Computed values

Q: What does RPBE//r2SCAN+rVV10 give for the reaction O-H* + Ge2H6 → O-GeH3* + GeH4 (first ligand exchange; GeH3 = germyl) on (101) surface of α-cristobalite SiO<sub>2</sub> with 4.9 Q³ silanols per nm² (1.63 nm² supercell) (remark: r2SCAN+rVV10 missed its lab check on barriers)?
A: The activation energy from the adsorbed state is 1.85 eV, the transition-state energy relative to the separated reactants is 2.12 eV, the reverse barrier from the adsorbed products is 1.78 eV and the overall kinetic barrier (largest E<sub>later</sub> − E<sub>earlier</sub> over all pairs of states, counting desorption) is 2.12 eV.

Task: estimate the rev-vdW-DF2//r2SCAN+rVV10 result for the etch step (*Ge)GeF3 → *GeF + GeF2(g) (GeF2 leaving) on Ge(111) surface with each topmost Ge atom bonded to one H atom (1.25 nm² surface cell) (remark: r2SCAN+rVV10 missed its lab check on barriers).
Answer: activation energy barrier 0.88 eV and overall barrier height (greatest energy of any state above any preceding one, desorption steps included) 0.88 eV

Q: What does r2SCAN+rVV10 give for the etch step (*N)3SiF + HF(g) → (*N)2SiF2 + *NH (HF breaking the Si-N back bond, with a neighbouring group of the surface as the proton's relay) on amorphous Si<sub>3</sub>N<sub>4</sub> functionalized with NH<sub>2</sub> (4.3/nm²) and NH (4.3/nm²) (central Si with r(Si–F) = 1.61 Å and r(Si–N) = 1.74, 1.74, 1.75 Å before reaction, scissile bond 1.74 Å, A<sub>cell</sub> = 1.16 nm²) (remark: this method missed its lab check on barriers; a higher saddle may lie on the way; a proton is already shared or passed in the adsorbed state; its edge-sharing tetrahedra may be unusually reactive; one patch of a glass that a learned potential made; one site of one small amorphous model; the saddle covers only a later part of the step; the surface is metastable, as it has a lower form)?
A: The activation energy from the adsorbed state is 1.92 eV.

Q: What does rev-vdW-DF2//r2SCAN+rVV10 give for the etch step (*Si)(*SiH)2Si(CH3) + HCl(g) → (*Si)(*SiH)SiCl(CH3) + *SiH2 (HCl breaking the Si-Si chain bond) on Si(110) surface with each topmost Si atom bonded to one H atom (1.25 nm² surface cell) (remark: r2SCAN+rVV10 missed its lab check on barriers)?
A: The activation energy from the adsorbed state is 1.70 eV, the transition-state energy relative to the separated reactants is 1.53 eV, the reverse barrier height is 0.35 eV and the overall activation barrier ΔE‡ (largest uphill difference between any state and a subsequent one) is 1.70 eV.